With B3LYP-D4/C-PCM, we obtain for the third intermediate (INT3) in the aqueous HF cleavage of the Si-N bond of SiF3-N(SiH3)2, a silicon nitride cluster model (1 further explicit water, etchant at 1 mol/L, associative path; at this point: adduct) a Si-N distance (bond to the leaving group) of 1.985 Å, a Si-O distance (new bond) of 1.943 Å and an angle between the new bond and the bond to the leaving group of 86 degrees.
With PBEsol, we obtain for the band of the antisymmetric N-H stretch of weakly hydrogen-bonded NH2 bonded to Ga (4 modes per cell) at the reacting site before the step N-H* + HfCl4 → N-HfCl3* + HCl on (10-10) face of GaN whose topmost Ga atoms each carry one NH2 and whose topmost N atoms each carry one H (1.0 nm² cell) a mean length of the stretching bonds of 1.027 Å.